First-principles data

Compound & Space group & Case & Method & Remark & Zr-91 spin-dipolar hyperfine constant A$_{dip}$ (A∥ = A$_{iso}$ + 2A_dip) [MHz] \\
\hline
ordered Hf$_{0.5}$Zr$_{0.5}$O$_{2}$ & Pc, No. 7 & Y-for-Zr substitution adjacent to a Ga-for-Hf substitution, polar orthorhombic phase, Hf and Zr in alternate (001) planes, charge -1, spin 1/2, about C1 symmetry, nucleus: Zr with 7 O at 2.00 to 2.30 Å, 3.15 Å from the atom with the most spin & DD-PBE0 on HSE06 geometries & this charge is never the stable one; the isotropic part lacks core polarization & -0.12 \\